ZnCuThBaSi2 (P3m1) / r2SCAN / bulk modulus B: 73 GPa
ZnCd2HgO4 (P1) / r2SCAN / bulk modulus B: 80 GPa
zinc pyroarsenate (Fdd2) / r2SCAN / bulk modulus B: 98 GPa
GeWO5 (P4/n) / r2SCAN / bulk modulus B: 57 GPa
Y4Hf5N10 (C2/m) / r2SCAN / bulk modulus B: 195 GPa
Ru4Ta4HfMg5Na2 (P4mm) / r2SCAN / bulk modulus B: 64 GPa
LiLu15Ti7WO40 (P1) / r2SCAN / bulk modulus B: 133 GPa
Ni16Sm6Si7 (Fm-3m) / r2SCAN / bulk modulus B: 142 GPa
Sc2LiNaTe4 (Cccm) / r2SCAN+rVV10 / bulk modulus B: 42 GPa
CuBiO2 (P21/m) / r2SCAN+U+rVV10 / bulk modulus B: 54 GPa
ZnRh3Fe2 (P-3m1) / r2SCAN / bulk modulus B: 214 GPa
Pt7OsRu8VSc15 (R3m) / PBEsol / bulk modulus B: 167 GPa